Q: What does PBEsol+SOC give for a (0001)-oriented film of Fe<sub>2</sub>Co<sub>2</sub>Ge (about 12 Å thick (on the ordered crystal's own axes), with Ni for the outermost Fe)?
A: The net moment is 1.16 μB/atom.

Task: estimate the HSE06 result for P<sub>Se</sub> (site 4 of 4) in TiMoSe<sub>2</sub>Te<sub>2</sub> (space group P3m1) (1 in 12).
Answer: density of states within about 0.4 eV of the Fermi level 0.249 states/eV per atom

Task: estimate the r2SCAN result for P<sub>N</sub> (site 2 of 4) in Y<sub>3</sub>Sc<sub>4</sub>InN<sub>8</sub> (space group P-4m2) (1 in 16).
Answer: lattice constant a 4.755 Å, lattice constant c 9.426 Å, mean distance from the doped site to its 6 nearest neighbours 2.498 Å and change in volume per atom 3.850 %

Task: estimate the PBEsol result for Cl<sub>Te</sub> in Li<sub>2</sub>BaSiTe<sub>4</sub> (space group I-42m) (1 in 16).
Answer: calculated widest gap near the Fermi level 0.585 eV and calculated gap between filled and empty levels 0.000 eV

Q: What does r2SCAN+SOC give for Ga<sub>In</sub> in chalcopyrite copper indium telluride (1 in 8) (remark: doubtful: it includes the strain energy of another functional's geometry)?
A: The substitution energy is 0.17 eV.

Task: estimate the r2SCAN+D4 result for N<sub>O</sub> (site 2 of 5) in La<sub>2</sub>BiO<sub>5</sub> (space group C2) (1 in 20).
Answer: calculated widest gap near the Fermi level 0.902 eV and calculated gap between filled and empty levels 0.902 eV

Q: What does LDA give for N<sub>O</sub> (2-fold site) in MgVO<sub>3</sub> (space group Cmcm) (1 in 24) (remark: doubtful)?
A: The calculated widest gap near the Fermi level is 1.728 eV.

Q: What does HSE06 give for the (010) HfNiGe surface (space group Pnma) (9.6 Å film)?
A: The density of states within about 0.2 eV of the Fermi level is 0.319 states/eV per atom.